Computed values

crystal, symmetry, case, theory, remark, result, expt.
Sr3CdNb2O9, P-3m1, -, MACE-MPA-0+D3(BJ) (machine-learned potential), -, lowest optical-branch frequency at the BZ center (negative for an imaginary mode) -169.4 cm^-1, -
fluorite calcium fluoride, -, under biaxial strain of -1% in the (001) plane, SevenNet-0+D3(BJ) (machine-learned potential), -, lowest optical-branch frequency at the BZ center (negative for an imaginary mode) 227.8 cm^-1, -
GeSi2O6, C2, -, rigid-ion Morse (force field), -, lowest optical-branch frequency at the BZ center (negative for an imaginary mode) 138.8 cm^-1, -
HfCSe4, C2/m, -, DFT (PBEsol), -, lowest optical-branch frequency at the BZ center (negative for an imaginary mode) -113.9 cm^-1, -
Pb2ZrTiO6, Pmm2, -, LDA+U, -, lowest optical-branch frequency at the BZ center (negative for an imaginary mode) 20.72 cm^-1, -
Ga3As2N5, I-4m2, -, PET-OMat-S (machine-learned potential), -, lowest optical-branch frequency at the BZ center (negative for an imaginary mode) -249.5 cm^-1, -
WO3, Pm-3m, -, DFT (PBEsol), doubtful, lowest optical-branch frequency at the BZ center (negative for an imaginary mode) -293.2 cm^-1, -
stishovite (silica), P4_2/mnm, at 4 GPa, DFT (PBEsol), -, "lowest optical-branch frequency at the BZ center (negative for an imaginary mode) 211.4 cm^-1; orientationally averaged electronic relative permittivity ε_r,∞ 3.449", SiO2 (amorphous) at ambient pressure: electronic permittivity 2.13
KLaHf2O6, P4/mmm, -, MACE-MPA-0 (machine-learned potential), -, lowest optical-branch frequency at the BZ center (negative for an imaginary mode) -68.70 cm^-1, -
ordered HgS0.5Se0.5, P3m1, -, SevenNet-0 (machine-learned potential), -, lowest optical-branch frequency at the BZ center (negative for an imaginary mode) 13.90 cm^-1, -
CoSbS, P213, "-2.4% biaxial strain in the (001) plane, other dimensions held", MACE-MPA-0+D3(BJ) (machine-learned potential), -, lowest optical-branch frequency at the BZ center (negative for an imaginary mode) 122.6 cm^-1, -
HfSTe, -, "two-dimensional structure, in-plane strain: -1%, biaxial", MACE-MPA-0 (machine-learned potential), -, lowest optical-branch frequency at the BZ center (negative for an imaginary mode) 96.39 cm^-1, -